- Ca6HfO8 (Fm-3m): r²SCAN α_e 2.59, stabilisation energy of the electron polaron 190 meV, electron polaron effective mass 1.3 m0, Fröhlich electron-phonon coupling parameter for holes 5.22, binding energy of the hole polaron 401 meV, polaron-renormalized hole effective mass 18 m0
- Cd2Sn2AsP3 (C2): r2SCAN+rVV10 volume per atom 25.9 Å^3/atom